r²SCAN+rVV10 predicts that a surface Ru atom (bonded to 6 Al and 4 Ru, and to Si of the adsorbate; 0.1 Å above the adsorbate-free surface's top heavy atom; one of 2 alike) beside intact adsorbed SiH2 on bare RuAl(110) (coverage 1.00 per nm²) (remark: at best metastable, as a reacted form is lower) has a shortest Ru–Al bond length of 2.58 Å, a distance from Ru to its farthest bonded Al neighbor of 2.64 Å, a length of the shortest ruthenium–ruthenium bond of 2.84 Å, a longest Ru–Ru bond length of 3.12 Å and a bond length between surface Ru and adsorbate Si of 2.39 Å.